formula  symmetry  system  method  remark  result
indium phosphide  F4̄3m, #216  (110) APB, after in-plane rigid-body translation from the ideal structure, repeat period 29 Å  HSE06 on r2SCAN geometries  not checked against measurements  theoretical bandgap narrowing 0.422 eV; valence band edge shift with respect to the perfect crystal 0.420 eV; E_CBM − E_CBM(perfect crystal) -0.002 eV; theoretical band gap of the perfect crystal 1.350 eV
monoclinic gallium oxide  -  titanium interstitial defect, lowest-energy structure on the migration pathway  HSE  a rival form or path lies close; not checked against measurements  minimum principal component of the elastic dipole tensor, charge state +4, Fermi level at the valence band maximum (positive for expansion) 1.2 eV; intermediate principal double-force moment of the defect (elastic dipole, positive = expansive), charge +4, Fermi level at the top of the valence band 19.6 eV; maximum eigenvalue of the elastic dipole tensor Pij for q = +4 and EF = E_VBM (positive = expansive) 28.8 eV
Si nitride Si-N bond cleavage by F⁻ (Si(NH₂)(OH)₂-N(SiH₃)₂ cluster, water as solvent)  -  3 extra explicit H2O, [etchant] = 1 M, associative pathway  LC-ωPBE-D3(BJ)/SMD//B3LYP-D4  this method missed its lab check; the change with temperature is unreliable; ωB97M-V's Si-N barriers are far below those from measured etch rates  log10 of the per-bond transition state theory rate in s⁻¹ at 80 °C in 1 M etchant -2.8
H transfer from EtCp* to the Ru(101̄5) surface to form cyclo[C(CH₂CH₃)CCHCHCH]* and H*  -  -  r2SCAN+rVV10//rev-vdW-DF2  the same calculation in rev-vdW-DF2 missed its lab check  activation energy (Ea) relative to the adsorbed reactant state 0.42 eV
reduction half-reaction [Ir(OH)₃(H₂O)₃]⁺ + H⁺ + e⁻ ⇌ [Ir(OH)₂(H₂O)₄]⁺ in aqueous solution  -  -  r2SCAN-D4/SMD//B3LYP-D4 with no outer waters  the same calculation in ωB97M-V/SMD missed its lab check; the method's mean absolute error on like measurements is 0.26 V  standard reduction potential E° versus the standard hydrogen electrode 0.45 V
amorphous indium gallium zinc oxide (In:Ga:Zn = 1:4:1 in atomic ratio) with interstitial oxygen  -  at a site where it relaxes in charge state 0 to a peroxide ion, with O–Ga bonds of 1.95 and 2.09 Å on one O and 1.92 and 1.96 Å on the other  HSE06 (relaxed in HSE06)  a learned potential made the glass; not checked against measurements, and a related check on crystals missed; the RPA puts such levels lower in energy; one site in one model  transition level ε(0/−2) measured down from the CBM 1.51 eV
clean TiN(100) surface  -  Cl atom (bonded to Ta) of intact adsorbed TaCl5, coverage 0.86 × 10¹⁴ cm⁻²  RPBE ΔSCF on r2SCAN+rVV10 geometries  not checked against measurements; a charge-transfer final state, so the main line may lie higher  Cl 2p3/2 XPS chemical shift from Cl in the 2.27 Å Cl–Ta bond of gas-phase TaCl₅ (work function of the adsorbate-free surface added) -5.51 eV
silicon  -  carbon at a substitutional site complexed with platinum at a substitutional site, charge -1, spin 1/2, about Cs symmetry, nucleus: Pt with 1 C at 2.19 Å and 3 Si at 2.34 to 2.40 Å, part of the defect and with the most spin  PBEsol on HSE06 geometries  transition-metal guests' couplings missed their lab check; much of the isotropic part may be the PAW potential's error; the orbital term is left out, and may be large  isotropic hfcc for ¹⁹⁵Pt -64 MHz
the gas-phase dissociative ionization e⁻ + PbS → Pb⁺ + S + 2 e⁻  -  -  PBE0-D3(BJ)//ωB97X-D3(BJ)  not checked against measurements  minimum energy thermochemically required for the reaction at 0 K 10.83 eV
CH2CHC adsorbed on Mo(110)  -  -  optB88-vdW//rev-vdW-DF2  the same calculation in rev-vdW-DF2 missed its lab check  reaction energy of formation from gaseous CH₄ and gaseous H₂ 1.97 eV
bixbyite In2O3  Ia-3  Ti on In's site next to interstitial O, charge 0, spin 1/2, on the In site with 6 O at a mean 2.19 Å, about C1 symmetry, nucleus: Ti with 7 O at 1.85 to 2.23 Å, part of the defect, 1.85 Å from the atom with the most spin  HSE  transition-metal guests' couplings missed their lab check; this charge is never the stable one; much of the isotropic part may be the PAW potential's error; the orbital term is left out, and may be large  principal value of A(⁴⁷Ti) with the smallest magnitude 3.74 MHz; principal titanium-47 hyperfine parameter of intermediate magnitude 4.00 MHz; ⁴⁷Ti hyperfine matrix eigenvalue with the largest absolute value 4.26 MHz; core spin-polarisation contribution to the ⁴⁷Ti Fermi contact term -2.56 MHz
hydroxylated monoclinic HfO2(-111), with 2.3 terminal OH and 2.3 bridging OH per nm²  -  O atom (in C12H15HfO; bonded to H and Hf, and to Hf of the surface; donating an H bond to O) of the adsorbed product of the step O-Hf(MeCp)2(OMe)* + H2O → O-Hf(MeCp)2(OH)* + MeOH (earlier: Hf(MeCp)2Me(OMe) binds at O-H and loses Me as CH4), coverage 0.76 per nm²  HSE06 ΔSCF on r2SCAN+rVV10 geometries  its lab check passed, but had no case like this; the product may have lower forms  binding energy Eb of the oxygen 1s level with respect to the vacuum level of the surface without adsorbates (calibrated to one measured line) 536.93 eV; O 1s BE shift from the substrate signal 1.73 eV
β-Si3N4  P63/m  Mn on Si's site, charge +1, spin 1, about Cs symmetry, nucleus: Si with 4 N at 1.72 to 1.77 Å, 3.11 Å from the atom with the most spin, mean of 2 alike  HSE  -  ∫(ρ↑ − ρ↓) dV over the atom's Voronoi cell 0.007 electrons; local s-channel spin population (PAW-sphere projection) 0.001 electrons; Np↑ − Np↓ in the atom's PAW sphere 0.004 electrons; integrated d spin density inside the atomic PAW sphere 0.001 electrons
aqueous-phase reaction of H₃PO₄, aided by H₃O⁺, with the silicon nitride model compound Si(NH₂)₃-N(SiH₃)₂ to break the Si–N bond  -  associative route in 1 M pre-associated etchant with 3 extra explicit solvent waters  PBE0-D3(BJ)/SMD//B3LYP-D4  this method missed its lab check; the change with temperature is unreliable; probably overstates the barrier, as another protonated group would leave first; ωB97M-V's Si-N barriers are far below those from measured etch rates  log10 of the Eyring rate constant per bond (s⁻¹) at 80 °C and 1 M preassociated etchant 5.5; log10 of the Eyring rate constant per bond (s⁻¹) at 160 °C and 1 M preassociated etchant 6.6
rutile TiO2  P42/mnm  interstitial Na, with the pure elements as reservoirs  HSE  a lower state may be missing; not checked against measurements  formation energy (EF = Eg/2) -0.27 eV; most stable charge state with the Fermi level at midgap 1 e; charge-state +1 formation energy (EF at the VB maximum) -1.98 eV; charge-state 0 formation energy (EF at the VB maximum) 1.26 eV
zinc selenide  -  titanium substitutional on zinc  DD-RSH-CAM  less sure for a partly filled d or f shell; a charge may not be stable; this method missed its lab check  transition level ε(+2/+1) measured from the VBM 0.30 eV; transition level ε(+2/+1) measured down from the CBM 2.79 eV